Compound & Space group & System & Method & Remark & Result \\
\hline
free pair of neutral magnesium and cobalt atoms & - & lowest-energy electronic solution found, interaction potential in units of the bare nucleus–nucleus Coulomb energy & scalar-relativistic r²SCAN & not checked against measurements; r2SCAN's free Co atom has a configuration that isn't the lowest in CCSD(T) & interatomic screening function at 1.4 Å separation 0.00275; interatomic screening function at 1.5 Å separation 0.00195; interatomic screening function at 1.6 Å separation 0.00138; interatomic screening function at 1.8 Å separation 0.000493; interatomic screening function at 2 Å separation -5.82e-05; interatomic screening function at 2.2 Å separation -0.000373 \\
stepped silicon (001)-(2×1) surface, rebonded SB edge structure, all other surface sites capped by H & - & reaction Si2H5* + H* → SiH2* + SiH4(g) (elimination from an adsorbed fragment; the group's SiH3 leaves with the other site's H) at two neighbouring rebonded atoms at a step's foot (Si-Si2H5 and Si-H), periodic surface cell, 4.73 nm² & rev-vdW-DF2//r²SCAN+rVV10 & not checked against measurements & energy barrier 2.49 eV; Eb,rev referenced to the adsorbed products 1.56 eV \\
Ga2O3 with an amorphous structure & - & O atom (bonded to 3 Ga; to 4 Ga without the defect; 2.47 Å from the defect) at interstitial H (charge -1; as H on metal; nearest metals Ga at 1.7 Å, Ga at 1.8 Å, Ga at 2.6 Å, Ga at 3.2 Å and Ga at 3.4 Å) & LAK on r²SCAN geometries & such values missed their lab check; a learned potential made the glass; usually not the lowest form at this charge & ¹⁷O quadrupole coupling constant (C_Q) 4.05 MHz \\
CH3I* dissociation to CH3* + I* at the (111) surface of iridium & - & - & optB88-vdW//rev-vdW-DF2 & not checked against measurements & reaction energy at infinite separation of the adsorbed species -1.29 eV \\
TiSi2 & Fddd & Cl migration by the interstitial mechanism, at rest Cl takes a site of Si and pushes that atom out, with a the shortest axis and c the longest, in the fastest direction, along [001], under 1 bar each of HCl and H2, as if the solution stayed dilute and no compound formed & RPBE + harmonic transition-state theory on rescaled r²SCAN geometries and vibrations & not checked against measurements & log₁₀[Φ/(atoms m⁻¹ s⁻¹)] at 100 °C -61.3; log₁₀[Φ/(atoms m⁻¹ s⁻¹)] at 400 °C -26.6; log₁₀[Φ/(atoms m⁻¹ s⁻¹)] at 800 °C -10.5 \\
NHN on the (10-15) surface of ruthenium & - & - & rev-vdW-DF2 & this method missed its lab check & E_f (vs. NH3(g), H2(g)) 0.22 eV \\
Al2O3(0001) (α phase, bare surface) & - & ligand transfer O* + Hhfac → O-H* + hfac*, which hands hfac to a top Al atom (originally bonded to 3 O), 1.37 nm^2 surface supercell & r²SCAN+rVV10 & the saddle covers only a later part of the step; the saddle may be that of another motion & ZPE correction to Ea, referenced to the start of the path -0.01 eV; zero-point energy correction to the transition-state energy, relative to the separated reactants -0.01 eV \\
[Pt(OH)6]2- + Cl- + H+ = [PtCl(OH)5]2- + H2O (aqueous) & - & - & DLPNO-CCSD(T)/CBS//B3LYP-D4 plus ωB97M-V/SMD solvation with no outer waters and a literature proton hydration energy & not checked against measurements, and ωB97M-V/SMD's mean absolute error on binding constants is 8.1 log units & log_10 K (25 °C) 17.9 \\